AlB3N2Sb2 (P3m1) (at 1 GPa) was studied in PBE, where its DOS near EF (about ±0.2 eV) equals 0.222 states/eV per atom.
TiMoSSe3 (P3m1) was studied in optB88-vdW (remark: doubtful), where its DOS near EF (about ±0.2 eV) equals 0.268 states/eV per atom.